First-principles data

Q: What does r2SCAN give for the rhenium–nitrogen complex (Re_W–N_Se) in 2H-WSe₂ (P6₃/mmc, #194) (2H polytype, at the measured lattice, charge 0) (remark: such values missed their lab check, which had only other elements)?
A: The initial-state Se 3d BE shift vs. the perfect crystal (avg. of 2 atoms, 4.2 Å from defect center) is -0.10 eV and the W 4f initial-state CLS (binding-energy scale, perfect-crystal reference) of one atom at a distance of 4.2 Å from the defect centre is 0.10 eV.